Task: estimate the hybrid DFT (HSE06) result for BaZrWO6 (barium zirconium tungsten oxide) in P312, No. 149.
Answer: elastic Debye temperature 331.4 K

Task: estimate the DFT (r2SCAN) result for TaW in Cmmm.
Answer: volume 16.9 Å³ per atom

Q: What does HISS give for LiCl (lithium chloride) in P6_3/mmc, No. 194?
A: The calculated band gap is 7.64 eV.
Experiment gives LiCl (NaCl structure, Fm-3m) a band gap of 9.4 eV.

Q: What does DFT (r2SCAN) give for ZnZrO3 in R-3 (on the lattice of ZnTiO3)?
A: The mean distance to the nearest neighbour is 1.956 Å and the mean distance from the Zr site to its 6 nearest neighbours is 2.060 Å.

Q: What does DFT-PBEsol give for Sr2ZnGe3 (strontium zinc germanide) in Cm, No. 8?
A: The lowest optical phonon at the zone centre (negative if imaginary) is 69.79 cm⁻¹.

Q: What does hybrid DFT (HSE06) give for intermetallic MgTiRhGa in F-43m, No. 216?
A: The calculated band gap is 1.14 eV.

Q: What does DFT-PBEsol give for intermetallic AgCdBi in C2/m, No. 12 (on the lattice of AgZnBi)?
A: The calculated band gap is 0.00 eV.

Task: estimate the DFT (LDA) result for intermetallic Ta4Nb3Ti in P4/mmm, No. 123 (remark: doubtful: it includes the strain energy of another functional's geometry).
Answer: energy of formation 0.05 eV per atom